Within GGA-PBEsol, Ge incorporated on the Si sublattice (site 1 of 2) in Pt₂Si (diplatinum silicide) (space group P6̄2m) (doped with 11.1% germanium) is found to have a mean density of states in a window of roughly ±0.4 eV centred on E_F of 0.194 states/eV per atom. Within optB88-vdW, the AlCuPt (110) surface (space group F4̄3m) (6.1 Å thick) is found to have a work function φ of 4.79 eV.